Task: estimate the r2SCAN result for FeB-type YNi (010) (4.1 Å thick) (remark: doubtful).
Answer: vacuum work function 3.17 eV

Task: estimate the PBEsol result for the (010) surface of TiTaAl4 (space group Amm2) (7.8 Å film).
Answer: vacuum work function 4.40 eV

Q: What does PBEsol give for tetragonal WGeSi (100) (space group I4mm, tetragonal) (8.1 Å thick)?
A: The vacuum work function is 4.91 eV.

Task: estimate the PBEsol result for tetragonal NiCuAl$_{2}$ (110) (space group P4/mmm, tetragonal) (4.1 Å thick).
Answer: vacuum work function 4.78 eV

Task: estimate the PBEsol result for orthorhombic PtPdGeSi (110) (space group Pmc2$_{1}$, orthorhombic) (9.3 Å thick).
Answer: vacuum work function 4.83 eV

Q: What does PBE give for orthorhombic CoNiAs$_{2}$ (001) (space group Pnnm, orthorhombic) (9.1 Å thick)?
A: The vacuum work function is 4.97 eV.

Q: What does r2SCAN give for orthorhombic MnFe$_{2}$ (001) (space group Fmmm, orthorhombic) (18.1 Å thick) (remark: doubtful)?
A: The vacuum work function is 4.93 eV.

Task: estimate the r2SCAN result for D023 hafnium trialuminide (100) (5.9 Å thick).
Answer: vacuum work function 4.43 eV

Q: What does PBE give for a (110) film of BN (about 9 Å thick, with In for the outermost B)?
A: The vacuum work function is 4.09 eV.

Q: What does LDA give for rhombohedral InAlNSb (11-20) (space group R3m, rhombohedral) (5.8 Å thick)?
A: The vacuum work function is 4.85 eV.

Q: What does PBE give for hexagonal Nb$_{3}$VC$_{2}$N$_{2}$ (11-20) (space group P-6m2, hexagonal) (3.6 Å thick)?
A: The vacuum work function is 3.39 eV.

In the lab, the (111) surface of Al (Fm-3m) shows a work function of 4.24 eV (fcc, single crystal, (111) face).
Q: What does r2SCAN give for aluminum (111) (9.2 Å thick)?
A: The vacuum work function is 4.09 eV.

Q: What does PBEsol give for rhombohedral lithium osmate (11-20) (space group R-3c, rhombohedral) (7.6 Å thick)?
A: The vacuum work function is 5.24 eV.

Q: What does PBE+D3(BJ)-ATM+SOC give for trigonal platinum diantimonide (10-10) (space group P-3m1, trigonal) (3.5 Å thick)?
A: The vacuum work function is 4.71 eV.

Task: estimate the rVV10 result for a sheet of VCrP2Se8 (space group C2) (2 layers).
Answer: vacuum work function 5.16 eV

Task: estimate the PBE result for a nanosheet of Hf$_{3}$TaS$_{3}$Se$_{5}$.
Answer: vacuum work function 5.03 eV

Experiment gives the (10-10) surface of Ru (P63/mmc) a work function of 4.6 eV (single crystal, (10-10) face, recommended from several methods).
Q: What does PW91 give for ruthenium metal (10-10) (9.3 Å thick)?
A: The vacuum work function is 4.57 eV.

Task: estimate the r²SCAN+rVV10 result for a (11-20)-oriented film of CoFe (thickness ~9 Å, Ti replacing the outermost Fe atoms) (remark: doubtful: the cells may differ in a second way, such as a distortion that only some of them made, so their differences needn't come from the stated change).
Answer: vacuum work function 3.74 eV

As measured, ZrSi2 (Cmcm) has a work function of 4.1 eV.
Q: What does PBE give for C49 zirconium disilicide (001) (3.7 Å thick)?
A: The vacuum work function is 4.18 eV.

Task: estimate the PBEsol result for orthorhombic PtIrGeSi (100) (space group Pmn2$_{1}$, orthorhombic) (3.6 Å thick).
Answer: vacuum work function 4.76 eV

Task: estimate the PBEsol result for monoclinic TiPdSi$_{2}$ (010) (space group P2$_{1}$/m, monoclinic) (3.5 Å thick).
Answer: vacuum work function 4.61 eV

Task: estimate the PBEsol result for the (001) surface of HfGe2 (space group Cmcm) (7.5 Å film).
Answer: vacuum work function 4.23 eV

Task: estimate the PBE result for tetragonal ordered Ta$_{0.75}$Nb$_{0.25}$C (110) (space group P4/mmm, tetragonal) (9.0 Å thick).
Answer: vacuum work function 3.56 eV

Task: estimate the PBE+D3(BJ) result for a nanosheet of monoclinic BiTaSe$_{4}$ (space group Cm, monoclinic) (thickness 1 layer).
Answer: vacuum work function 5.49 eV

Q: What does r²SCAN+D3(BJ) give for rhombohedral strontium subnitride (11-20) (space group R-3m, rhombohedral) (9.5 Å thick)?
A: The vacuum work function is 2.18 eV.

Task: estimate the LDA result for the (110) surface of CoRh (space group P4/mmm) (3.8 Å film).
Answer: vacuum work function 4.92 eV

In experiments on Au (fcc, Fm-3m), the work function is 5.47 eV (single crystal, (001) face).
Q: What does LDA give for tetragonal gold (001) (space group I4/mmm, tetragonal) (8.6 Å thick)?
A: The vacuum work function is 5.27 eV.

When HfN (Fm-3m) is measured, the work function is 3.7 eV.
Task: estimate the r2SCAN result for the (001) surface of rock-salt HfN (space group Fm-3m) (4.5 Å film).
Answer: vacuum work function 2.85 eV

Q: What does WC give for B20 PtAl (001) (space group P2$_{1}$3, cubic) (4.9 Å thick)?
A: The vacuum work function is 4.80 eV.

In experiments on As (R-3m), the work function is 3.75 eV (polycrystal, not well substantiated, photoelectric).
Q: What does PBE+D3(BJ) give for a sheet of As (space group Cmce) (2 layers)?
A: The vacuum work function is 4.10 eV.

Q: What does PBEsol give for the (10-11) surface of Sn4As3 (space group R-3m) (10.6 Å film)?
A: The vacuum work function is 4.51 eV.

Q: What does PBE+D3(BJ) give for the point defect Al$_{\mathrm{Si}}$ in a sheet of Si$_{2}$CO$_{2}$ (1 out of 8) (remark: doubtful)?
A: The vacuum work function is 7.33 eV.